Simulation summary

We ran DFT-r2SCAN on Y-doped orthorhombic Pbcn HfO2 with 6.25% of cation sites doped and charge-compensating O vacancies on 1.56% of O sites (zero external stress, random alloy modelled by one Hf30Y2O63 SQS) (remark: not checked against measurements) and found that its ΔE relative to the polar Pca2_1 phase is 48.6 meV per formula unit.